Simulation summary

| compound | space group | case | functional | remark | result |
|---|---|---|---|---|---|
| (101) surface of α-cristobalite SiO2 with 4.9 Q³ silanols per nm² | - | reaction O-ZrI3* + NH3 → O-ZrI2(NH2)* + HI (co-reactant's ligand exchange; following O-H* + ZrI4 → O-ZrI3* + HI; the grafted Zr is bonded to one O and one OH of the surface), 1.63 nm² cell | r²SCAN+rVV10 | - | E_HOMO − E_vac of the slab after the reaction step with any gaseous product removed -6.91 eV; vacuum-referenced LUMO level of the slab after the step and desorption of any gaseous product -3.39 eV; post-step minus pre-step surface dipole moment per cell (outward positive, any released gas excluded) 0.27 e Å |
| the gas-phase protolysis MoCl3F2 + HF → MoCl2F3 + HCl | - | - | ωB97M-V//ωB97X-D3(BJ) | this method missed its lab check on activation energies; the saddle lies below the separated products | enthalpy of activation at 298 K (doublet pathway, from separated reactants) -11.1 kJ/mol |
| aqueous-phase Si–Ge bond scission by HF + H3O⁺ in the SiGe model cluster SiH3-GeH3 | - | 3 further explicit waters, etchant at 1 mol/L, its parts already together, direct path with no adduct | DLPNO-CCSD(T)/CBS//B3LYP-D4 plus ωB97M-V/SMD solvation | this method missed its lab check; the change with temperature is unreliable; ωB97M-V's barriers for Ge and SiGe are far above those from measured etch rates | log10 of the reaction rate per bond in 1/s from the Eyring equation at 80 °C with the preassociated etchant complex at 1 M -7.2 |
| gaseous Y(OH)3 | - | name: trihydroxoyttrium | binary-encounter-Bethe (BEB) theory on G0W0 levels//ωB97X-D3(BJ) | not checked against measurements | total electron-impact ionization cross section at 100 eV 11.1 Å²; total electron-impact ionization cross section at 200 eV 9.28 Å²; total electron-impact ionization cross section at 500 eV 5.69 Å²; total electron-impact ionization cross section at 1000 eV 3.51 Å² |
| IrO2 | P42/mnm | Ga migration by the vacancy mechanism, on Ir's site, paired with a vacancy of Ir, rich limits set by the pure elements or spontaneous vacancies, ignoring other compounds | RPBE on r²SCAN geometries | the same calculation in r2SCAN missed its lab check; diffusion in real samples may be far faster | activation energy of diffusion with equilibrium vacancies, Ir-rich 6.35 eV; activation energy of diffusion with equilibrium vacancies, O-rich 4.53 eV |
| Si (elemental silicon) | - | Ge–Au defect pair (GeSi–AuSi), charge +1, spin 1, about Cs symmetry | DD-PBE0 on HSE06 geometries | the ground state is unsure | total spin-up minus spin-down population of the Au atoms 0.32 electrons; total spin-up minus spin-down population of the Ge atoms 0.04 electrons; total spin-up minus spin-down population of the Si atoms 1.64 electrons |
| HfO2 | Pca21 | C on O's site next to C on O's site, charge +1, spin 1/2, on the O site with 4 Hf at a mean 2.18 Å and the O site with 4 Hf at a mean 2.18 Å, about C1 symmetry, nucleus: O with 3 Hf at 2.05 to 2.12 Å, 2.7 Å from the atom with the most spin | hybrid DFT (HSE06) | the electron may be partly the host's own | oxygen-17 hyperfine interaction tensor eigenvalue closest to zero -4.47 MHz; ¹⁷O principal hyperfine coupling constant (middle by magnitude) -4.83 MHz; largest-magnitude principal value of the ¹⁷O hyperfine tensor -16.7 MHz; core-polarization contribution to the ¹⁷O isotropic hyperfine coupling constant 2.79 MHz |
| an extra Ni atom in amorphous La2Hf2O7 | - | Fermi level at mid-gap | DFT (r2SCAN) | not checked against measurements; a learned potential made the glass | lowest-energy charge state 1 e |
| Nb2O5 with an amorphous structure | - | reaction Nb-O + H2S → Nb-SH + H-O of one molecule with one Nb-O bond, at one 2.01 Å bond picked as typical, with the attacked Nb bonded to 5 O, and the leaving O to 2 Nb at an angle of 141° to the bond | PBE0-D3(BJ) on r²SCAN+rVV10 geometries | barely checked against measurements; a learned potential made the glass; probably about 0.2 eV too low, to judge by coupled cluster on molecules; the search is unsure in glasses with a metal; the attacked bond doesn't fully break | transition state energy E_TS (referenced to the free gas and pristine glass) 0.98 eV |
| α-aluminum(III) oxide | No. 167 | O–Y defect pair (O(i)–Y(Al)), charge 0, C1 symmetry, local vibrational mode: the highest of 2, mainly a stretch of O-O | DFT (r2SCAN) | - | proportion of the vibrational mode's kinetic energy localised on the oxygen of the defect 0.54; fraction of the mode's kinetic energy on one O atom 1.42 Å from the defect O atom 0.41; mode kinetic energy fraction on Al at 1.72 Å from the defect's O 0.04; polar angle θ of the displacement relative to c (defect O) 83 deg |
| 4H-carborundum | No. 186 | P–B defect pair (PSi–BC), 4H polytype, charge +1, spin 1/2, on the quasi-cubic site of C and the quasi-cubic site of Si, about C1 symmetry, nucleus: C with 4 Si at 1.89 to 1.91 Å, 3.07 Å from the atom with the most spin, mean of 2 alike | DD-PBE0 on HSE06 geometries | - | ¹³C isotropic hyperfine parameter a_iso 12.6 MHz; anisotropic ¹³C HFC A_aniso (A∥ = A_iso + 2A_aniso) 11.0 MHz; Voronoi atomic spin population ρ 0.100 electrons |
| ZrO2:Ga (Pca2₁, 6.25% cation-site substitution, 1.56% of O sites vacant for charge balance) | - | clamped to the polar phase's (001) plane at 0% biaxial strain, in its own lowest orientation, one quasi-random Zr30Ga2O63 cell | r²SCAN+rVV10 | - | average AIM (Bader) charge of Ga 2.01 e; average AIM (Bader) charge of Zr 2.69 e; average AIM (Bader) charge of O -1.34 e |
| antiparallel bilayer of Bi2Se3 midway between AbCaB CbAcB and AbCaB AcBaC stacking | - | sites lettered from the bottom, anions in capitals | HSE06-D3(BJ) on r²SCAN+rVV10 geometries | not checked against measurements; sensitive to the layer spacing, which this method didn't relax | energy relative to AbCaB CbAcB stacking 42.94 meV per unit cell |
| gaseous WOCl4(py) | - | name: tetrachlorooxo(pyridine)tungsten | ωB97M-V without VV10//ωB97X-D3(BJ) | - | electric dipole moment 6.45 D |
| AlI3 adsorbed on Al/Sc-terminated Al3Sc(111) precovered with 2.5 (MeCp) per nm² | - | 2.03 nm² cell | r²SCAN+rVV10//rev-vdW-DF2 | the same calculation in rev-vdW-DF2 missed its lab check on clean surfaces; the surface itself rearranges; it may split as it lands; may include a further rebuilding of the surface; the clean surface's cell may differ in width | coverage-induced change in adsorption energy from the clean surface (positive if weaker) 0.86 eV |
| interstitial H in a non-crystalline In-Ga-Sn mixed oxide (In:Ga:Sn = 4:1:1 by moles of metal) | - | mean over 3 sites with 1 In + 1 Sn around the site, Fermi level at the conduction band minimum, against ½H2 | hybrid DFT (HSE06) | a learned potential made the glass; not checked against measurements | E_form at charge -1 (only hydride sites included at charge -1) 1.63 eV |